With PBEsol with a finer k-mesh on r²SCAN+rVV10 geometries, we obtain for a capacitor at V = 0 (film: wurtzite Al<sub>0.86</sub>Sc<sub>0.14</sub>N (0001), both electrodes: NbN (111) with Nb termination) (8 cation planes thick, ordered alloy with zigzag chains of the rarer cation, rock-salt NbN strained to fit the film, abrupt single-domain model) (remark: the same calculation in r2SCAN+rVV10 missed its lab check; includes any change in the interface's bonding) a switching-induced shift of the electron injection barrier (P away from minus toward the electrode) of -0.90 eV.
Calculations on an orthorhombic (Pca2_1) ZrO<sub>2</sub>(001) ferroelectric capacitor with V-terminated VN(111) electrodes at zero bias (8 cation planes thick, rock-salt VN strained to fit the film, abrupt single-domain model, polarization counted from cubic fluorite) with spin-polarized r²SCAN+rVV10 on geometries relaxed without spin (remark: the same calculation in r2SCAN+rVV10 missed its lab check; the electrode is strained by up to 5.0%; includes any change in the interface's bonding) yield a switching-induced shift of the electron injection barrier (P away from minus toward the electrode) of -0.40 eV.